| formula | symmetry | theory | remark | ΔEf [eV atom⁻¹] |
|---|---|---|---|---|
| ScHfTaO6 | P42nm | PBEsol | - | -3.33 |
| InLa7 | Fm-3m | LAK | doubtful: it includes the strain energy of another functional's geometry | -0.09 |
| Cl6OsTl | R-3m | HSE06 | - | -0.66 |
| Zr4TiCu | P4/mmm | PET-OMat-S (machine-learned potential) | - | -0.03 |
| GaFeN8 | P-1 | TM | doubtful: it includes the strain energy of another functional's geometry | 0.51 |
| FeCo4Pd | P2/m | PET-OMat-S (machine-learned potential) | - | 0.04 |
| Cd5Se8Sn3 | R-3m | HSE06 | - | -0.52 |
| AlBiCd2O6 | R3 | SevenNet-l3i5 (machine-learned potential) | - | -1.41 |